Simulation summary

Crystal & Symmetry & Case & Method & Remark & Result \\
\hline
Al₃Sc & Pm3̄m, no. 221 & Pᵢ diffusion, highest-energy TS for 3D migration, P coordination: 3 Al + 2 Sc & r2SCAN meta-GGA & - & shortest P-Al interatomic distance 2.16 Å; shortest P-Sc interatomic distance 2.41 Å; distance from P to the nearest ideal Al lattice site 1.50 Å; jump length λ of the phosphorus atom 2.24 Å \\
TiAl & P4/mmm, no. 123 & Pᵢ diffusion, highest-energy transition state of 3D migration, P with 3 Al and 3 Ti neighbors, host Al off-site & r2SCAN meta-GGA & run without spin, though r2SCAN would give the crystal moments & shortest P-Al interatomic distance 2.11 Å; shortest P-Ti interatomic distance 2.18 Å; d(P–V_Al) with the vacancy at the nearest ideal Al site 1.28 Å; jump length λ of the phosphorus atom 2.29 Å \\